compound & symmetry & case & method & remark & step-step interaction coefficient A (energy per unit length A/w², terrace width w) [meV Å] \\
\hline
cubic Al1 Ni1 & Pm$\bar{3}$m & ledge along [010] on the (100) surface terminated by the Al layer, unreconstructed, monatomic height & LDA on rescaled PBEsol geometries & not checked against measurements; not converged with the slab's thickness or the k-mesh; fitted to a few narrow terraces & 762 \\